Calculations on orthorhombic BaLaAgTe2S (#63) with r2SCAN+rVV10 yield a bulk modulus B_0 of 45 GPa. With r2SCAN+rVV10, we obtain for orthorhombic Sb3As (#25) a N(E_F) of 0.086 per eV per atom. With r2SCAN+rVV10, we obtain for monoclinic KCa2PuBr8 (#10) a spacing between the uppermost valence band and the next one of like spin of 0.04 eV and a magnitude of the VBM offset between spin channels of 1.18 eV. Calculations on triclinic KSbSeS (#2) with r2SCAN+rVV10 yield a K-site V_zz of 1.33 ×10²¹ V/m², a K quadrupolar asymmetry parameter η_Q of 0.31, a K quadrupolar coupling constant C_Q (absolute value) of 1.94 MHz, a highest nuclear quadrupole resonance frequency of potassium of 0.987 MHz, a Sb-site V_zz of -23.1 ×10²¹ V/m² and a Sb quadrupolar asymmetry parameter η_Q of 0.75. Calculations on orthorhombic SrAu2P4 (#70) with HSE06 yield a theoretical direct gap E_g^dir of 0.91 eV, a theoretical band gap with SOC of 0.45 eV and a theoretical minimum direct band gap with spin-orbit coupling of 0.96 eV. With r2SCAN+rVV10, we obtain for Cs2Se3S2 (C2/m) a N(E_F) of 0.056 per eV per atom. Calculations on triclinic C11H12N4S2 (#2) with r2SCAN+rVV10 yield a conduction-band effective mass of 3.10 m_0. With r²SCAN, we obtain for orthorhombic Sc3CSb (#65) a bulk modulus B_0 of 93 GPa. Calculations on tetragonal Mn3Rh4Si (#139) with r²SCAN yield a manganese 3d occupation number per atom of 5.5, an E_F-referenced center of mass of the occupied Mn 3d partial DOS of -2.61 eV, a rhodium 4d occupation number per atom of 8.5, an E_F-referenced center of mass of the occupied Rh 4d partial DOS of -2.76 eV, a silicon 3p occupation number per atom of 2.8 and an E_F-referenced center of mass of the occupied Si 3p partial DOS of -4.45 eV. With r²SCAN, we obtain for Ti3NbIn2 (Cmmm) a stiffness coefficient c11 of 205 GPa, a stiffness coefficient c12 of 49.0 GPa, a stiffness coefficient c13 of 92.0 GPa, a stiffness coefficient c22 of 214 GPa, a stiffness coefficient c23 of 93.9 GPa and a stiffness coefficient c33 of 164 GPa. Calculations on rhombohedral Li2BiIO6 (#148) with HSE06 yield a theoretical direct gap E_g^dir of 3.61 eV, a theoretical band gap with SOC of 3.00 eV and a theoretical minimum direct band gap with spin-orbit coupling of 3.40 eV. With r²SCAN, we obtain for tetragonal La2ScAl2 (#127) an absorption cross section per unit volume of a small sphere in water from 400 to 700 nm of 21 μm²/μm³ and an absorption cross section per unit volume of a small sphere in water from 700 to 1350 nm of 6.5 μm²/μm³.